DFT-PBEsol run on AgCd2AlO4 (I-42m) finished: E_f = -1.4 eV per atom
DFT-PBEsol run on Pt4Ni3PdGe4 (I-42m) finished: E_f = -0.4 eV per atom